DFT results

Q: What does r2SCAN meta-GGA give for a neutral zinc vacancy (8-fold site) in Ba4 Zn3 in R3̄m, No. 166 (28-atom cell, Zn-rich)?
A: The E_f is 0.58 eV.

Task: estimate the DFT (PBEsol) result for a neutral hafnium vacancy (next to 3 C and 3 N) in C1 Hf2 N5 Nb4 in P3m1, No. 156 (48-atom cell, from the pure elements).
Answer: E_f 4.51 eV

Task: estimate the MACE-MPA-0+D3(BJ) (machine-learned potential) result for a neutral boron vacancy in nordenskiöldine (CaB₂SnO₆) (40-atom cell, from the pure elements).
Answer: E_f 9.95 eV

Task: estimate the BEEF-vdW result for a neutral Se vacancy (site 2 of 4) in WMo3Se8 in Imm2 (24-atom cell, from the pure elements) (remark: doubtful: it includes the strain energy of another functional's geometry).
Answer: E_f 2.67 eV

Task: estimate the DFT (PBEsol) result for a neutral In vacancy (site 2 of 3) in In3Ga3N4As2 in P3m1 (36-atom cell, from the pure elements).
Answer: E_f 0.64 eV

Q: What does r2SCAN meta-GGA give for a neutral silver vacancy (next to 2 Ag, 4 Al and 6 Zn) in Ag3 Al2 Zn4 in C2/m, No. 12 (36-atom cell, from the pure elements)?
A: The E_f is 0.51 eV.

Q: What does DFT (PBEsol) give for a neutral He interstitial in Ru2PtGa4 in I4/mmm (28-atom cell, from the pure elements)?
A: The E_f is 1.16 eV.

Task: estimate the r2SCAN+SOC result for a neutral Ir vacancy in Sc4IrNiCu2 in R-3m (32-atom cell, from the pure elements) (remark: doubtful: it includes the strain energy of another functional's geometry).
Answer: E_f 2.97 eV